Formula; Space group; System; Method; Result
indium nitride; -; (110) slab, about 8 Å thick; RPBE; D(E) averaged from about 0.2 eV below to about 0.2 eV above EF 0.233 states/eV per atom
cubic InAgLi₂; No. 216; -; r2SCAN; "D(E) averaged from about 0.2 eV below to about 0.2 eV above EF 0.304 states/eV per atom; average Fermi velocity 10.90 10⁵ m/s"